Computed values

Formula & Symmetry & Case & Theory & Remark & Result \\
\hline
SiCO2Cl & C2/m & - & SevenNet-0 (machine-learned potential) & - & lowest zone-center optical phonon frequency (negative if imaginary) 39.86 cm⁻¹ \\
Pt$_{3}$Ir & Pmmm, #47 & - & r²SCAN+rVV10 & - & average DOS within approximately ±0.2 eV of the Fermi level 1.494 states/eV per atom; average Fermi velocity 3.169 10⁵ m/s \\
Bi$_{3}$Sb$_{3}$WO$_{12}$ & R3, #146 & - & MACE-MPA-0 (machine-learned potential) & - & atomic volume 16 Å³/atom \\
AlCd$_{2}$ & P$\bar{6}$2m, #189 & - & HSE06 & doubtful: differences from other cells or methods may come from unequal k-meshes, smearings or other settings & average DOS within approximately ±0.2 eV of the Fermi level 0.256 states/eV per atom \\
Zn$_{3}$CdS$_{2}$Te$_{2}$ & R3m, #160 & - & HSE06 & - & calculated electronic band gap 0.7 eV \\
Cu3Au-type Ir$_{3}$Ta & - & - & WC & - & ΔE$_{f}$ -0.7 eV per atom \\
AlHf$_{2}$Si$_{2}$ & Immm, #71 & - & PBEsol & - & atomic volume 16 Å³/atom \\
Mo$_{2}$W & P$\bar{1}$, #2 & -3% (010) biaxial strain & PET-MAD-S 1.6 (machine-learned potential) & - & lowest zone-center optical phonon frequency (negative if imaginary) 106.2 cm⁻¹ \\
Bi₂Ir & Fm-3m, #225 & - & PBEsol & - & elastic stiffness constant C$_{44}$ 25.64 GPa; Hill-averaged Poisson ratio 0.357; polycrystalline longitudinal elastic wave velocity v$_{l}$ 3.411 km/s; transverse acoustic velocity v$_{T}$ in polycrystalline form 1.610 km/s; Debye temperature from elastic constants 185.6 K \\
AlGa$_{3}$P$_{2}$N$_{2}$ & Pm, #6 & - & r2SCAN & - & electron band mass 0.21 m₀ \\
CdAuCuGeTe$_{4}$ & I$\bar{4}$, #82 & same cell size and shape as CuAuCdSiTe$_{4}$ & revPBE0 & - & calculated electronic band gap 1.0 eV \\
BiAuSrBa & F$\bar{4}$3m, #216 & - & LDA & - & electron band mass 0.10 m₀ \\